Simulation summary

## gas-phase dissociation Co(EtCp)2⁺ → Co(EtCp) + EtCp⁺
ωB97M-V//ωB97X-D3(BJ) results
remark: not checked against measurements; the double hybrid and the other functionals disagree; a ground state's spin is unsure
0 K dissociation energy: 6.27 eV

## gas-phase fragmentation pathway [PtI]⁺ → [I]⁺ + Pt
ωB97M-V//ωB97X-D3(BJ) results
remark: not checked against measurements; includes a large, rough spin-orbit shift; a ground state's spin is unsure; the ion may have a lower form
0 K dissociation energy: 4.03 eV

## the gas-phase dissociation (SiMeCl2)2⁺ → CH3SiClSiCl2CH3⁺ (rearranged) + Cl, parent molecule: 1,1,2,2-tetrachloro-1,2-dimethyldisilane
ωB97M-V//ωB97X-D3(BJ) results
remark: not checked against measurements
0 K dissociation energy: 2.38 eV

## gas-phase fragmentation of In(O)H⁺ to H⁺ and neutral InO
ωB97M-V//ωB97X-D3(BJ) results
remark: not checked against measurements; unsure, as CCSD(T) disagrees
0 K dissociation energy: 6.93 eV

## dissociation of GeH₃(NH₂)⁺ into GeH₃ and NH₂⁺ in the gas phase
ωB97M-V//ωB97X-D3(BJ) results
remark: not checked against measurements
0 K dissociation energy: 5.57 eV

## gas-phase fragmentation of CO(OH)₂⁺ to H⁺ and neutral HOCO₂, parent molecule: carbonic acid
ωB97M-V//ωB97X-D3(BJ) results
remark: not checked against measurements
0 K dissociation energy: 7.07 eV

## gas-phase dissociation SiMeF2⁺ → SiF2⁺ + CH3
ωB97M-V//ωB97X-D3(BJ) results
remark: not checked against measurements
0 K dissociation energy: 4.90 eV

## gas-phase dissociation Ga(C5Me5)⁺ → Ga + C5Me5⁺
ωB97M-V//ωB97X-D3(BJ) results
remark: not checked against measurements; a structure keeps a stray imaginary mode
0 K dissociation energy: 3.02 eV